Simulation summary

Q: What does r2SCAN+rVV10 give for the titanium osmium selenide Ti3OsSe8 (space group C2/m)?
A: The formation energy is -0.97 eV per atom.

Q: What does r2SCAN+U give for VZnSF5 (space group P-1)?
A: The formation energy is -2.44 eV per atom.

Q: What does r2SCAN+rVV10 give for Fr5AuH4 (space group Immm)?
A: The formation energy is -0.20 eV per atom.

Q: What does r2SCAN give for Ti2MnGa (space group P4/mmm)?
A: The formation energy is -0.34 eV per atom.

Task: estimate the r2SCAN result for the Fe-Ir-Ga compound Fe2IrGa (space group P4/mmm).
Answer: formation energy -0.24 eV per atom

Task: estimate the r2SCAN result for the hafnium titanium tin oxide HfTiSnO6 (space group P4_2nm).
Answer: formation energy -2.95 eV per atom

Task: estimate the r2SCAN result for the Ca-Zn-Sn compound Ca2Zn3Sn6 (space group Cmcm).
Answer: formation energy -0.29 eV per atom

Q: What does r2SCAN give for the Mn-Rh-Zn compound MnRh4Zn5 (space group C2/m)?
A: The formation energy is -0.44 eV per atom.

Q: What does r2SCAN give for the Y-Rh-Ag compound Y4Rh3Ag (space group P4/mmm)?
A: The formation energy is -0.74 eV per atom.

Task: estimate the r2SCAN result for the Hf-Ni-Pt compound HfNi2Pt (space group Cmcm).
Answer: formation energy -0.75 eV per atom

Q: What does r2SCAN+rVV10 give for the lithium thallium tantalum sulfide LiTl2TaS4 (space group C2)?
A: The formation energy is -0.94 eV per atom.

Task: estimate the r2SCAN+rVV10 result for the zinc telluride ZnTe5 (space group Cmmm).
Answer: formation energy -0.05 eV per atom